Tl in P6₃/mmc, hexagonal, at 2 GPa | r2SCAN meta-GGA | density of states within about 0.2 eV of the Fermi level 0.393 states/eV per atom | mean Fermi velocity 11.99 10⁵ m/s
In₂NP in R3m, rhombohedral | DFT (PBE) | density of states within about 0.2 eV of the Fermi level 0.120 states/eV per atom